DFT results

amorphous In-Ga oxide (In:Ga = 3:1), In atom (bonded to 6 O at 2.06 to 2.35 Å), defect-free, quenched sample 7 / HSE06 on r2SCAN geometries (remark: such values missed their lab check, which had only other elements; a learned potential made the glass) / quadrupole coupling C_Q of ¹¹⁵In 141 MHz
amorphous In-Ga-Zn oxide (In:Ga:Zn = 4:2:3), In atom (bonded to 6 O; to 5 O without the defect; 3.93 Å from the defect) at an O vacancy with one H 2.7 Å away (charge -1; as H on metal; the missing O was bonded to 1 In, 1 Ga and 1 Zn; the metals nearest to the vacant site are Zn at 1.8 Å, In at 1.8 Å, In at 2.8 Å, In at 2.9 Å and Ga at 3.1 Å) / HSE06 on r2SCAN geometries (remark: such values missed their lab check, which had only other elements; a learned potential made the glass; metals trap two of the electrons, and in HSE06 such forms are almost never as stable as charge +1) / quadrupole coupling C_Q of ¹¹⁵In -140 MHz
am-In2O3, In atom (bonded to 5 O and 1 H; to 6 O without the defect; 2.04 Å from the defect) at interstitial H (charge -1; as H on metal; nearest metals In at 1.9 Å, In at 2.0 Å, In at 2.8 Å, In at 3.0 Å and In at 3.3 Å) / HSE06 on r2SCAN geometries (remark: such values missed their lab check, which had only other elements; a learned potential made the glass; usually not the lowest form at this charge) / quadrupole coupling C_Q of ¹¹⁵In -224 MHz
amorphous InZnO_x (In/Zn = 5/1), In atom (with a share of the trapped electrons; neighbours O at 2.06, 2.13, 2.16 and 2.21 Å; nearest metal In at 3.02 Å; 2.19 Å from the defect) at an O vacancy (charge 0; the missing O was bonded to 3 In; nearest metals In at 1.8 Å, In at 1.9 Å, In at 2.2 Å, Zn at 3.4 Å and Zn at 3.5 Å) / HSE06 on r2SCAN geometries (remark: such values missed their lab check, which had only other elements; a learned potential made the glass; it may ionize in a larger cell; includes a lasting rearrangement of the glass) / quadrupole coupling C_Q of ¹¹⁵In 338 MHz / field-gradient asymmetry η 0.47
amorphous In-Ga-Zn-O (In:Ga:Zn = 10:1:1), In atom (bonded to 6 O; 3.55 Å from the defect) at interstitial H (charge -1; as H on metal; nearest metals Ga at 1.6 Å, In at 2.9 Å, In at 3.1 Å, Zn at 3.2 Å and In at 3.3 Å) / r²SCAN (remark: such values missed their lab check, which had only other elements; a learned potential made the glass; the structure isn't a minimum in HSE06; usually not the lowest form at this charge) / quadrupole coupling C_Q of ¹¹⁵In -181 MHz / field-gradient asymmetry η 0.25
amorphous In-Ga oxide (In:Ga = 1:1), In atom (bonded to 5 O; 3.60 Å from the defect) at interstitial H (charge -1; as H on metal; nearest metals In at 1.8 Å, In at 2.1 Å, Ga at 2.7 Å, In at 3.2 Å and Ga at 3.4 Å) / r²SCAN (remark: such values missed their lab check, which had only other elements; a learned potential made the glass; usually not the lowest form at this charge; includes a lasting rearrangement of the glass) / quadrupole coupling C_Q of ¹¹⁵In 196 MHz / field-gradient asymmetry η 0.27
amorphous InGaO_x (In/Ga = 1/2), In atom (bonded to 5 O at 2.05 to 2.31 Å), defect-free, quenched sample 8 / r²SCAN (remark: such values missed their lab check, which had only other elements; a learned potential made the glass; the sign means little, as η is near 1) / quadrupole coupling C_Q of ¹¹⁵In 118 MHz / field-gradient asymmetry η 0.99
amorphous In-Ga-Zn-O (In:Ga:Zn = 4:1:1), In atom (with a share of the trapped electrons; neighbours O at 2.10, 2.19, 2.21, 2.34 and 2.50 Å; nearest metal In at 2.74 Å; 2.72 Å from the defect) at interstitial H (charge -1; as a hydroxyl; nearest metals In at 2.6 Å, In at 2.7 Å, In at 2.7 Å, In at 3.0 Å and In at 3.1 Å) / r²SCAN (remark: such values missed their lab check, which had only other elements; a learned potential made the glass; it may ionize in a larger cell; metals trap two of the electrons, and in HSE06 such forms are almost never as stable as charge +1; the sign means little, as η is near 1) / quadrupole coupling C_Q of ¹¹⁵In 315 MHz / field-gradient asymmetry η 0.91
amorphous InGaO_x (In/Ga = 1/5), In atom (bonded to 6 O; 3.79 Å from the defect) at an O vacancy holding two H (charge 0; as two H on metals; the missing O was bonded to 1 In and 2 Ga; nearest metals Ga at 1.6 Å, Ga at 2.1 Å, In at 2.4 Å, Ga at 3.2 Å and Ga at 3.6 Å) / r²SCAN (remark: such values missed their lab check, which had only other elements; a learned potential made the glass) / quadrupole coupling C_Q of ¹¹⁵In -209 MHz / field-gradient asymmetry η 0.81
amorphous In-Zn oxide (In:Zn = 1:1), In atom (bonded to 5 O; 3.34 Å from the defect) at an O vacancy (charge +2; the missing O was bonded to 3 In and 1 Zn; nearest metals Zn at 1.8 Å, In at 2.5 Å, In at 2.7 Å, In at 2.7 Å and Zn at 3.0 Å) / LAK on r2SCAN geometries (remark: such values missed their lab check, which had only other elements; a learned potential made the glass; includes a lasting rearrangement of the glass) / quadrupole coupling C_Q of ¹¹⁵In -98 MHz
amorphous InGaO_x (In/Ga = 2/1), In atom (bonded to 5 O; 3.46 Å from the defect) at interstitial H (charge +1; as a hydroxyl; nearest metals Ga at 2.4 Å, In at 2.6 Å, Ga at 2.9 Å, In at 2.9 Å and In at 3.1 Å) / HSE06 on r2SCAN geometries (remark: such values missed their lab check, which had only other elements; a learned potential made the glass) / quadrupole coupling C_Q of ¹¹⁵In 241 MHz
amorphous In-Ga-Zn-O (In:Ga:Zn = 3:1:1), In atom (bonded to 6 O; 3.41 Å from the defect) at an O vacancy holding two H (charge 0; as two H on metals; the missing O was bonded to 3 In and 1 Zn; nearest metals In at 2.1 Å, In at 2.1 Å, Zn at 2.3 Å, In at 2.5 Å and Zn at 2.9 Å) / HSE06 on r2SCAN geometries (remark: such values missed their lab check, which had only other elements; a learned potential made the glass) / quadrupole coupling C_Q of ¹¹⁵In -141 MHz